cluster of 6 Al atoms on α-cristobalite SiO2(101) terminated by 2.4 OSi(CH3)3 and 2.4 OH groups per square nanometer, non-reacted adsorption configuration by DFT-PBEsol (remark: the same calculation in r2SCAN+rVV10 missed its lab check; may include a change of the surface itself; an atom lies within the surface; rests on an intact structure that is metastable against reacting with the surface; the flat form isn't level) -> relative energy of the upright or heaped isomer with respect to the flat-lying isomer -0.96 eV
a free-standing (001) film of 6 cation layers cut from polar orthorhombic (Pca21) ZrO2, polar axis c, 1×2 cell, with 2 × (OH⁻ added on the positive face and H⁺ added on the negative face), doped with 1 Zn for Zr and 1 O vacancy per 53 Å² cell, dopants in the middle layers by r²SCAN+rVV10 (remark: not checked against measurements; the doped film is only metastable; includes a rearrangement of a face) -> solution energy, taking up wurtzite ZnO and giving off monoclinic ZrO2 0.866 eV per Zn
am-Ga2O3, O atom (bonded to 3 Ga; 3.10 Å from the defect) at an O vacancy (charge 0; the missing O was bonded to 3 Ga; nearest metals Ga at 1.6 Å, Ga at 1.8 Å, Ga at 2.1 Å, Ga at 3.1 Å and Ga at 3.3 Å) by DFT (r2SCAN) (remark: not checked against measurements; a learned potential made the glass; with the core hole its sign may differ) -> initial-state chemical shift of the O 1s binding energy from its mean in the defect-free film 0.38 eV, O 1s binding energy shift in the initial-state approximation, relative to the same atom without the defect -0.28 eV
chlorine transfer from cyclo[CH(SiCl2)CHCHCHCH]* to the mixed Si–Ti-terminated C54-TiSi2(131) surface (axes a < b < c), giving cyclo[CH(SiCl)CHCHCHCH]* + Cl* by optB88-vdW//rev-vdW-DF2 (remark: the same calculation in rev-vdW-DF2 missed its lab check; the saddle has no imaginary mode on a rigid slab; the barrier may be too low, as DFT didn't follow the whole path) -> forward barrier Ea,fwd, referenced to the adsorbed reactant 0.12 eV
cyclic adsorbate cyclo[CCCHCH(O)CH] on an Ir(100) slab by rev-vdW-DF2 (remark: this method missed its lab check) -> E_f [H2O(g)/CH4(g)/H2(g) reference] 5.45 eV
isolated NO molecule on unsupported graphene with a V6 pore (one hexagon removed) terminated by 6 H atoms, one per edge atom, at the physisorption minimum by rev-vdW-DF2 on r²SCAN+rVV10 geometries -> total spin magnetic moment 1 μ_B
gaseous HCOF, name: formyl fluoride by G0W0@ωB97X-D3(BJ)//ωB97X-D3(BJ) -> vertical ionization energy from occupied level 1 (counted from the HOMO, degenerate levels as one) 12.8 eV, vertical ionization energy from occupied level 2 (counted from the HOMO, degenerate levels as one) 14.6 eV, vertical ionization energy from occupied level 3 (counted from the HOMO, degenerate levels as one) 15.6 eV, vertical ionization energy from occupied level 4 (counted from the HOMO, degenerate levels as one) 17.8 eV, vertical ionization energy from occupied level 5 (counted from the HOMO, degenerate levels as one) 17.9 eV, vertical ionization energy from occupied level 6 (counted from the HOMO, degenerate levels as one) 19.8 eV
TaC (Fm-3m), free-standing 0.6 nm diameter [110] nanowire, 8 atoms per repeat, as Ta4C4 by RPBE on rescaled r²SCAN geometries (remark: this method missed its lab check on elements' work functions; counted from a Fermi level inside its gap) -> work function Φ 3.84 eV
amorphous gallium-zinc oxide (2:1 Ga:Zn), O atom (neighbours Ga at 1.86 Å (which has 4 O), Ga at 1.89 Å (4 O), Ga at 2.00 Å (4 O); 2.58 Å from the defect) at an O vacancy holding one H (charge +1; as H on metal; the missing O was bonded to 2 Ga and 1 Zn; nearest metals Ga at 1.7 Å, Zn at 1.8 Å, Ga at 3.0 Å, Zn at 3.3 Å and Ga at 3.5 Å) by DFT (r2SCAN) (remark: not checked against measurements; a learned potential made the glass; without the cell's charged background, about 0.2 eV higher per unit of positive charge; with the core hole its sign may differ) -> initial-state chemical shift of the O 1s binding energy from its mean in the defect-free film 0.27 eV, O 1s binding energy shift in the initial-state approximation, relative to the same atom without the defect 0.27 eV
monoclinic zirconia (P2_1/c, no. 14), Pd_Zr, charge -1, spin 1/2, about C1 symmetry, nucleus: O with 1 Pd at 1.97 Å and 2 Zr at 2.06 to 2.09 Å, 1.97 Å from the atom with the most spin by DD-PBE0 on HSE06 geometries -> isotropic ¹⁷O HFCC -9.60 MHz, electron–nuclear dipolar coupling constant T for ¹⁷O (A∥ = A_iso + 2T) -3.81 MHz, ¹⁷O nuclear quadrupole coupling e²Qq/h -6.51 MHz, spin density integrated over the atom's Voronoi cell 0.018 electrons
formation of cyclo[C(CH2CH3)CH2CH2CHCH]* and H* from cyclo[C(CH2CH3)CH2CH2CH2CH]* on the RuAl(110) facet with Al/Ru termination by optB88-vdW//rev-vdW-DF2 (remark: not checked against measurements) -> reaction energy with each species adsorbed separately -0.29 eV
the reaction CH3N(C)CH2C(CH3)O* → CH3N(C)CH2C(CH2)O* + H* on Ni(111) by optB88-vdW//rev-vdW-DF2 (remark: the same calculation in rev-vdW-DF2 missed its lab check) -> forward barrier Ea,fwd, referenced to the adsorbed reactant 0.60 eV
Cl/Au(100) with 17.8 Cl atoms nm⁻² adsorbed on the originally clean surface, 1.34 nm² supercell by r²SCAN+rVV10 (remark: a lower structure may exist; a rebuilt layer, which a real surface needn't reach) -> pre-modification mean Bader charge of surface Au that becomes bonded to 1 added Cl -0.05 e, ⟨q_Bader⟩ after modification, surface Au coordinated by 1 added Cl 0.18 e, pre-modification average Au–Au back-bond distance (bonds that remain unbroken) at surface Au sites that bind 1 added Cl 2.888 Å, mean Au–Au back-bond length after modification, intact back bonds of surface Au bonded to 1 added Cl 2.844 Å
cubic strontium titanate (Pm-3m, no. 221), Rh_Sr by DD-RSH-CAM (remark: less sure for a partly filled d or f shell; a charge may not be stable) -> donor level (+/0) above Ev 2.81 eV, donor level (+/0) below Ec 1.45 eV, acceptor level (0/−) above Ev 2.86 eV, acceptor level (0/−) below Ec 1.40 eV
Sn_3 on clean W-terminated WC(0001), most stable configuration found, no reaction with the surface by DFT-PBEsol (remark: the same calculation in r2SCAN+rVV10 missed its lab check; the program warned about an electronic state) -> binding energy per atom relative to free atoms (positive = bound) 4.77 eV
amorphous indium-zinc oxide (2:1 In:Zn), O atom (bonded to 2 In and 2 Zn at 2.06 to 2.16 Å), quenched structure 5, no defects by LAK on r²SCAN geometries (remark: such values missed their lab check; a learned potential made the glass) -> ¹⁷O quadrupole coupling constant (C_Q) -1.66 MHz